| formula | symmetry | case | functional | remark | result |
|---|---|---|---|---|---|
| gaseous [ZnCl(OiPr)]2 | - | - | PBE0-D3(BJ) | - | Zn-L bond length (L bound through Cl) 2.102 angstrom; shortest centre–ligand Zn–O bond length 1.914 angstrom; longest Zn-O bond length, centre to ligand 1.926 angstrom; IAO partial charge of the central Zn atom 1.43 e; q(Zn) of the central atom from Bader analysis 1.23 e; interatomic distance between the two central atoms 2.872 angstrom |
| amorphous InGaZnO4 of low density (5.24 g/cm³) | - | O atom (bonded to 1 In, 1 Ga and 1 Zn at 1.87 to 2.12 Å), defect-free, quenched sample 1 | r2SCAN with semicore states | such values missed their lab check; a learned potential made the glass | ¹⁷O NMR quadrupolar coupling parameter C_Q 4.74 MHz |
| the reaction Al(acac)Cl* → AlCl* + acac* on Al/Ni-terminated NiAl(110) | - | acac: acetylacetonate | rev-vdW-DF2 | this method puts whole depositions too far uphill | ΔEr (each adsorbed species calculated separately) 1.07 eV |
| HfO₂ film on the Ge(001) substrate | - | model's 3 Hf atoms bonded to eight O in the amorphous HfO2 in a stack | PBEsol on HSE06 geometries | atoms' shifts narrowly missed their lab check; one small model of the interface; the frozen core made Hf's shifts 21% too large in test molecules | mean initial-state Hf 4f binding energy shift relative to the average in the amorphous HfO₂ interior 0.32 eV; initial-state Hf 4f XPS shift (minimum, referenced to the average peak position inside the amorphous HfO₂ film) 0.25 eV; Hf 4f ΔBE_max (initial state, vs. a-HfO₂ interior mean) 0.42 eV |
| C | Fd-3m, cubic | nitrogen interstitial, net charge -1 e | DFT-HSE06 | from a small supercell, whose images affect the defect strongly | on-site IFC of N (softest axis) 12.0 eV/Å²; on-site force constant of N along the intermediate principal axis 78.1 eV/Å²; on-site IFC of N (stiffest axis) 104 eV/Å² |
| Si dangling bond bonded to two C atoms and one N atom near the interface between nitrided SiO₂ and 4H-SiC(11-20) | - | 0.6 Å into the 4H-SiC from interface 1, total charge 0, reaction: Si• + H2O → Si-OH + H | RPBE | one path at one site in one model; an end point may not be fully relaxed; the path dips below its end; not checked against measurements | formation energy of the final state from the neutral dangling bond and gas-phase H₂O 0.78 eV |
| a-In-Zn-O (cation ratio In:Zn = 1:1) | - | O atom (neighbours Zn at 1.96 Å (which has 4 O), In at 2.03 Å (5 O), In at 2.13 Å (5 O); 2.53 Å from the defect) at an O vacancy (charge +2; the missing O was bonded to 4 In; nearest metals In at 2.1 Å, In at 2.3 Å, In at 2.6 Å, In at 2.7 Å and Zn at 3.0 Å), broadening of 1 eV, energy axis shifted so the ZnO peak matches experiment | r2SCAN with half a core hole | such values missed their lab check; a learned potential made the glass; includes a lasting rearrangement of the glass | O K-edge XAS peak position (5th of 5 peaks) 545.9 eV |
| a-In-Ga-O (cation ratio In:Ga = 1:1) | - | O atom (bonded to 1 In and 2 Ga; 2.35 Å from the defect) at an O vacancy holding two H (charge 0; as two H on metals; the missing O was bonded to 1 In and 2 Ga; nearest metals Ga at 1.9 Å, Ga at 2.0 Å, In at 2.2 Å, In at 3.5 Å and Ga at 3.7 Å) | DFT-r2SCAN | such values missed their lab check; a learned potential made the glass | ¹⁷O NMR quadrupolar coupling parameter C_Q 6.15 MHz; asymmetry ηQ of the quadrupole coupling tensor 0.26 |
| the aqueous cleavage of the Si-O bond of Si(CH3)2(OH)-OSiH3 (a cluster model of a low-k organosilicate) by acid hydrolysis with H3O⁺ | - | 3 further explicit waters, etchant at 1 mol/L, associative path | r2SCAN-D4/SMD//B3LYP-D4 | this method missed its lab check; the change with temperature is unreliable; probably too high, as the hydronium must stay beside the bond | log10 of the Eyring rate constant per bond (s⁻¹) at 80 °C and 1 M etchant -3.7; log10 of the Eyring rate constant per bond (s⁻¹) at 160 °C and 1 M etchant -2.5 |
| disordered RuO₂ on Ru(0001) with an OH density of 3.8 nm⁻² (ruthenium native-oxide model) | - | MoCl5 adsorbed on a full inhibitor layer of (dimethylamino)trimethylsilane (bound by SiMe3(NMe2) + H* → SiC3H9* + C2H7N; 2.5 per nm²), less one molecule per cell,, at a gas pressure of 10 Pa, in a 1.57 nm² simulation cell | transition-state theory on r2SCAN+rVV10 | not checked against measurements; one patch of a glass that a learned potential made; with estimated vibrations | common logarithm of the fraction of sites occupied by the intact molecule at equilibrium at 400 °C, disregarding reactions -3.9 |
| Si-O bond-breaking step in wet etching of low-k OSG (modeled by the Si(OSiH₃)(CH₃)₂-OSiH₃ cluster) by HF plus H₃O⁺ in water | - | direct reaction with 1 M pre-associated etchant without forming an adduct, 3 extra explicit solvent waters | ωB97M-V/C-PCM//B3LYP-D4 | this method missed its lab check | Gibbs free energy of association of the separated reactants into the reactant complex at 25 °C 34.8 kJ/mol; G(TS) − G(separated reactants) for Si–F bond making, Si–O bond breaking and 3 H transfers at 25 °C 87.6 kJ/mol; relative free energy of the product complex (PC) at 25 °C, with the sum of the isolated reactants set to zero 14.6 kJ/mol |
| surface vacancy on fcc Ir(110) | - | unreconstructed surface, larger 160-site supercell | DFT-PBEsol | not checked against measurements | formation energy referenced to the bulk 0.61 eV |